DFT results

Zn on S's site in free-standing monolayer 2H-WS2 by DFT-HSE06 (remark: a lower bound, as the guest's own compounds aren't counted; not checked against measurements) => formation enthalpy of the neutral defect, ΔHf(q = 0), W-rich, Zn chemical potential set by hcp Zn 2.63 eV, formation enthalpy of the neutral defect, ΔHf(q = 0), S-rich, Zn chemical potential set by hcp Zn 4.00 eV